Simulation summary

formula & space group & system & theory & remark & result \\
\hline
PaP2 & P4/nmm & W at the Pa position (W_Pa), substitution level 1/8 & HSE & - & density of states within about 0.4 eV of the Fermi level 0.451 states/eV per atom \\
Ga2AsSb & P21 & - & HSE & - & density of states within about 0.4 eV of the Fermi level 0.332 states/eV per atom \\
Cu4PtSr & P-6m2 & Au at the Cu position (Au_Cu) (6-fold site), substitution level 1/24 & LDA & - & density of states within about 0.4 eV of the Fermi level 0.284 states/eV per atom \\
Pd2Fe5Mn & Pmmm & neutral Pd-site vacancy (V_Pd), supercell of 32 atoms & r²SCAN & - & density of states within about 0.4 eV of the Fermi level 0.661 states/eV per atom; spin polarisation near the Fermi level -59.28 %; net spin moment of the cell 76.71 μB; largest spin moment on one atom 3.936 μB \\
Ta2W3TiC6 & P4mm & Ge substituting for C (next to 4 Ta and 2 W), 1 in 24 & r²SCAN+SOC & - & density of states within about 0.4 eV of the Fermi level 0.362 states/eV per atom \\
Cu2Ru6Ti7Ta & C2/m & distant dopant pair & r²SCAN & - & density of states within about 0.4 eV of the Fermi level 0.531 states/eV per atom; interaction energy of the pair (negative for attraction) 0.142 eV \\
Ir3Rh & P4/mmm & neutral Ir vacancy (next to 12 Ir), 32-atom cell & HISS & - & density of states within about 0.4 eV of the Fermi level 0.704 states/eV per atom \\
beta-WB & Cmcm & C substituting for B, 1 in 14 & r²SCAN+SOC & - & density of states within about 0.4 eV of the Fermi level 0.368 states/eV per atom \\
AlAg6 & C2/m & - & HSE12s & - & density of states within about 0.4 eV of the Fermi level 0.235 states/eV per atom \\
AgCuAl2 & P3m1 & Ga substituting for Al (next to 3 Ag and 9 Al), 1 in 18 & GGA-PBEsol & - & density of states within about 0.4 eV of the Fermi level 0.299 states/eV per atom \\
Ta2ScBa3O9 & P-3m1 & neutral Ta-site vacancy (V_Ta), supercell of 30 atoms & HSE & - & density of states within about 0.4 eV of the Fermi level 0.382 states/eV per atom \\
Al3Mn4Ti2 & P-3m1 & - & GGA-PBEsol & - & density of states within about 0.4 eV of the Fermi level 0.727 states/eV per atom; spin polarisation near the Fermi level -53.25 %; largest spin moment on one atom 1.467 μB \\
Ga2AgSc2 & P4/mbm & neutral Ga-site vacancy (V_Ga), supercell of 30 atoms & r²SCAN & - & density of states within about 0.4 eV of the Fermi level 0.615 states/eV per atom \\
Y2ZnSn & P-1 & - & r²SCAN & - & density of states within about 0.4 eV of the Fermi level 0.819 states/eV per atom \\
Cr7W & R-3m & neutral H interstitial (H_i), supercell of 32 atoms & r²SCAN & doubtful & density of states within about 0.4 eV of the Fermi level 0.256 states/eV per atom; net spin moment of the cell 0.029 μB; largest spin moment on one atom 2.024 μB \\
Ga3Sc10Sb3 & P-62m & neutral native Sb interstitial (Sb_i), supercell of 32 atoms & GGA-PBEsol & - & density of states within about 0.4 eV of the Fermi level 0.861 states/eV per atom \\